compound  symmetry  theory  resistivity times mean free path along worst axis [×10⁻¹⁶ Ω m²]
orthorhombic Ca-Mg-Pt compound Ca2Mg5Pt3  Cmc21  DFT-r2SCAN  23.2
hexagonal YZnGe (yttrium zinc germanide)  P63/mmc  DFT-r2SCAN  79.5
Tl5PaS6  C2/m  r2SCAN+rVV10  59.0
tetragonal Sc-Hf-Ga compound Sc4HfGa5  P4/mmm  DFT-r2SCAN  25.6